Formula & Case & Functional & Remark & Gibbs energy rise at 25 °C (between the two points that set ωB97M-V's barrier) [kJ/mol] \\
\hline
the aqueous cleavage of the Si-Si bond of Si(OSiH3)(SiH3)2-SiH3 (a cluster model of silicon under its native oxide) by HF2⁻ & 3 further explicit waters, etchant at 1 mol/L, direct path with no adduct & B3LYP-D4/C-PCM & this method missed its lab check; B3LYP-D4 and ωB97M-V disagree, so the saddle may be misplaced; a lower path may exist & 129.9 \\